{"compound": "Ba2YGaS5", "space_group": "P-1", "method": "r2SCAN+rVV10", "per-atom electron population of the occupied S(3p) states": 5.0, "normalized first moment of the occupied S 3p projected density of states about the VBM [eV]": -1.60}
{"compound": "trigonal CdCm6Si2S14", "space_group": "P3, trigonal", "method": "DFT (r2SCAN)", "per-atom electron population of the occupied Cd(4d) states": 10, "normalized first moment of the occupied Cd 4d projected density of states about the VBM [eV]": -7.82, "number of electrons in occupied 6d states per curium atom": 1.8, "number of electrons in occupied 5f states per curium atom": 7.1, "center of gravity of occupied Cm 5f states relative to the valence band edge E_v [eV]": -2.47, "per-atom electron population of the occupied Si(3p) states": 2.1}
{"compound": "orthorhombic CuLi4NBr2", "space_group": "Immm, orthorhombic", "method": "DFT (r2SCAN)", "per-atom electron population of the occupied Cu(3d) states": 9.6, "normalized first moment of the occupied Cu 3d projected density of states about the VBM [eV]": -2.54, "per-atom electron population of the occupied N(2p) states": 4.9, "normalized first moment of the occupied N 2p projected density of states about the VBM [eV]": -3.15, "per-atom electron population of the occupied Br(4p) states": 5.7, "normalized first moment of the occupied Br 4p projected density of states about the VBM [eV]": -4.98}
{"compound": "hexagonal AuAgLa2Ge2", "space_group": "P-6m2, hexagonal", "method": "DFT (r2SCAN)", "per-atom electron population of the occupied Au(5d) states": 9.5, "E_F-referenced center of mass of the occupied Au 5d partial DOS [eV]": -5.38, "per-atom electron population of the occupied Ge(4s) states": 1.4, "E_F-referenced center of mass of the occupied Ge 4s partial DOS [eV]": -8.69, "per-atom electron population of the occupied Ge(4p) states": 3.3, "E_F-referenced center of mass of the occupied Ge 4p partial DOS [eV]": -2.36}
{"compound": "monoclinic Pu2O5", "space_group": "C2/c, monoclinic", "method": "r2SCAN+U", "per-atom electron population of the occupied Pu(6d) states": 1.4, "normalized first moment of the occupied Pu 6d projected density of states about the VBM [eV]": -3.92, "per-atom electron population of the occupied Pu(5f) states": 4.9, "normalized first moment of the occupied Pu 5f projected density of states about the VBM [eV]": -1.61, "per-atom electron population of the occupied O(2p) states": 4.4, "normalized first moment of the occupied O 2p projected density of states about the VBM [eV]": -3.24}
{"compound": "tetragonal Re4SmSi2", "space_group": "P42/mnm, tetragonal", "method": "DFT (r2SCAN)", "per-atom electron population of the occupied Sm(5d) states": 2.4, "E_F-referenced center of mass of the occupied Sm 5d partial DOS [eV]": -2.87, "per-atom electron population of the occupied Re(5d) states": 6.0, "E_F-referenced center of mass of the occupied Re 5d partial DOS [eV]": -2.99, "per-atom electron population of the occupied Si(3p) states": 2.9, "E_F-referenced center of mass of the occupied Si 3p partial DOS [eV]": -3.98}
{"compound": "tetragonal Am3Si6N11", "space_group": "P4bm, tetragonal", "method": "DFT (r2SCAN)", "per-atom electron population of the occupied N(2p) states": 4.4, "normalized first moment of the occupied N 2p projected density of states about the VBM [eV]": -3.84}
{"compound": "monoclinic ScY3La2Te6", "space_group": "C2/m, monoclinic", "method": "r2SCAN+rVV10", "per-atom electron population of the occupied Te(5s) states": 1.6, "E_F-referenced center of mass of the occupied Te 5s partial DOS [eV]": -12.68, "per-atom electron population of the occupied Te(5p) states": 4.5, "E_F-referenced center of mass of the occupied Te 5p partial DOS [eV]": -4.41}
{"compound": "cubic PdRhMgGe", "space_group": "F-43m, cubic", "method": "DFT (r2SCAN)", "per-atom electron population of the occupied Ge(4p) states": 3.1, "E_F-referenced center of mass of the occupied Ge 4p partial DOS [eV]": -4.48}
{"compound": "C8H10N4NiO6S2", "space_group": "P-1", "method": "r2SCAN+rVV10", "per-atom electron population of the occupied Ni(3d) states": 8.3, "normalized first moment of the occupied Ni 3d projected density of states about the VBM [eV]": -1.87, "per-atom electron population of the occupied C(2p) states": 2.2, "normalized first moment of the occupied C 2p projected density of states about the VBM [eV]": -6.25, "per-atom electron population of the occupied O(2p) states": 4.8, "normalized first moment of the occupied O 2p projected density of states about the VBM [eV]": -4.65}
{"compound": "rhombohedral Ir3RhCa2", "space_group": "R-3m, rhombohedral", "method": "DFT (r2SCAN)", "per-atom electron population of the occupied Rh(4d) states": 8.5, "E_F-referenced center of mass of the occupied Rh 4d partial DOS [eV]": -2.25, "per-atom electron population of the occupied Ir(5d) states": 8.1, "E_F-referenced center of mass of the occupied Ir 5d partial DOS [eV]": -2.73}
{"compound": "tetragonal VTe4", "space_group": "P4/nbm, tetragonal", "method": "r2SCAN+rVV10", "per-atom electron population of the occupied V(3d) states": 3.9, "E_F-referenced center of mass of the occupied V 3d partial DOS [eV]": -1.73, "per-atom electron population of the occupied Te(5s) states": 1.9, "E_F-referenced center of mass of the occupied Te 5s partial DOS [eV]": -11.46, "per-atom electron population of the occupied Te(5p) states": 4.2, "E_F-referenced center of mass of the occupied Te 5p partial DOS [eV]": -3.15}
{"compound": "triclinic CoCuAs2O7", "space_group": "P1, triclinic", "method": "r2SCAN+U", "per-atom electron population of the occupied As(4p) states": 1.2, "normalized first moment of the occupied As 4p projected density of states about the VBM [eV]": -5.90, "per-atom electron population of the occupied O(2p) states": 5.0, "normalized first moment of the occupied O 2p projected density of states about the VBM [eV]": -3.63}
{"compound": "colinowensite (Han purple)", "method": "r2SCAN+U", "per-atom electron population of the occupied Ba(5p) states": 5.9, "normalized first moment of the occupied Ba 5p projected density of states about the VBM [eV]": -10.59, "per-atom electron population of the occupied Cu(3d) states": 9.2, "normalized first moment of the occupied Cu 3d projected density of states about the VBM [eV]": -3.43, "per-atom electron population of the occupied Si(3p) states": 0.9, "normalized first moment of the occupied Si 3p projected density of states about the VBM [eV]": -4.87}
{"compound": "tetragonal Cu2Sc3", "space_group": "P4/mmm, tetragonal", "method": "DFT (r2SCAN)", "per-atom electron population of the occupied Sc(3d) states": 1.9, "E_F-referenced center of mass of the occupied Sc 3d partial DOS [eV]": -1.52, "per-atom electron population of the occupied Cu(3d) states": 9.7, "E_F-referenced center of mass of the occupied Cu 3d partial DOS [eV]": -3.37}
{"compound": "orthorhombic SnNbTi", "space_group": "Cmcm, orthorhombic", "method": "DFT (r2SCAN)", "per-atom electron population of the occupied Sn(5p) states": 3.0, "E_F-referenced center of mass of the occupied Sn 5p partial DOS [eV]": -3.24}